orthorhombic Co₃KF₁₀ (Pma2) by PBE+U -> magnetic moment 0.00 μB per atom
orthorhombic Co₂Pd (Immm) by DFT (PBEsol) -> magnetic moment 1.25 μB per atom
FeCrGaO4 (Imma) by r2SCAN meta-GGA -> magnetic moment 0.14 μB per atom
orthorhombic FeMoGe (Pnma) by DFT (PBE) -> magnetic moment 0.00 μB per atom
orthorhombic Ni₅PdFeMn (Amm2) by AM05 -> magnetic moment 1.21 μB per atom
La2FeGaO6 (R-3) by r²SCANh (remark: not the ground state) -> magnetic moment 0.50 μB per atom
orthorhombic FeCo (Cmmm) by DFT (PBEsol) -> magnetic moment 2.19 μB per atom; vs measured: FeCo (Pm-3m): saturation moment per atom 2.5 μB (0 K)
orthorhombic NiPtCoMn (Pmmm) by WC -> magnetic moment 1.09 μB per atom
tetragonal AlRhFe₂ (P4/mmm) by DFT (PBE) -> magnetic moment 1.14 μB per atom
tetragonal PtFe₂Os (P4/mmm) by r2SCAN meta-GGA -> magnetic moment 0.00 μB per atom
cubic GaNi₃ (Pm3̄m) by r2SCAN meta-GGA -> magnetic moment 0.23 μB per atom; vs measured: GaNi3 (Pm-3m): saturation moment per atom 0.122 μB (doped with 1 at.% Fe; printed per Fe atom, magnetization)
CoTi (Pm-3m) by WC (remark: not the ground state; doubtful) -> magnetic moment 0.35 μB per atom